Calculated properties

r²SCAN+rVV10 gives a 5-layer stack of InSe in AbbA CaaC AbbA CaaC AbbA stacking (stacking sequence read from the bottom up, capital letters denote anions) (remark: not checked against measurements) a conduction band minimum relative to the vacuum above (at Γ) of -4.574 eV, a share of the conduction band minimum on layer 1 from the bottom of 14 %, a share of the conduction band minimum on layer 2 from the bottom of 22 %, a share of the conduction band minimum on layer 3 from the bottom of 28 %, a share of the conduction band minimum on layer 4 from the bottom of 22 % and a share of the conduction band minimum on layer 5 from the bottom of 14 %.

HSE06 on r²SCAN+rVV10 geometries gives a 5-layer stack of BN in Ab Ca Ac Ca Ab stacking (stacking sequence read from the bottom up, capital letters denote anions) (remark: not checked against measurements) a conduction band minimum relative to the vacuum above (at M) of -0.899 eV, a share of the conduction band minimum on layer 1 from the bottom of 7 %, a share of the conduction band minimum on layer 2 from the bottom of 24 %, a share of the conduction band minimum on layer 3 from the bottom of 37 %, a share of the conduction band minimum on layer 4 from the bottom of 24 % and a share of the conduction band minimum on layer 5 from the bottom of 7 %.

r²SCAN+rVV10 predicts that a 5-layer stack of WSe2 in AbA CaC BcB CaC AcA stacking (stacking sequence read from the bottom up, capital letters denote anions) (remark: not checked against measurements) has a conduction band minimum relative to the vacuum above (at 0.53 of the way from Γ to K) of -3.834 eV, a share of the conduction band minimum on layer 1 from the bottom of 5 %, a share of the conduction band minimum on layer 2 from the bottom of 19 %, a share of the conduction band minimum on layer 3 from the bottom of 38 %, a share of the conduction band minimum on layer 4 from the bottom of 27 % and a share of the conduction band minimum on layer 5 from the bottom of 11 %.

r²SCAN+rVV10 predicts that a 5-layer stack of MoS2 in AbA CaC BcB CbC BaB stacking (stacking sequence read from the bottom up, capital letters denote anions) (remark: not checked against measurements) has a conduction band minimum relative to the vacuum above (at K) of -4.442 eV, a share of the conduction band minimum on layer 1 from the bottom of 0.00 %, a share of the conduction band minimum on layer 2 from the bottom of 0.00 %, a share of the conduction band minimum on layer 3 from the bottom of 50 %, a share of the conduction band minimum on layer 4 from the bottom of 50 % and a share of the conduction band minimum on layer 5 from the bottom of 0.00 %.

rev-vdW-DF2 with spin-orbit coupling gives a 5-layer stack of WS2 in AbA BcB CbC BaB AbA stacking (stacking sequence read from the bottom up, capital letters denote anions) (remark: not checked against measurements) a conduction band minimum relative to the vacuum above (at 0.53 of the way from Γ to K) of -4.414 eV, a share of the conduction band minimum on layer 1 from the bottom of 38 %, a share of the conduction band minimum on layer 2 from the bottom of 43 %, a share of the conduction band minimum on layer 3 from the bottom of 14 %, a share of the conduction band minimum on layer 4 from the bottom of 3 % and a share of the conduction band minimum on layer 5 from the bottom of 1 %.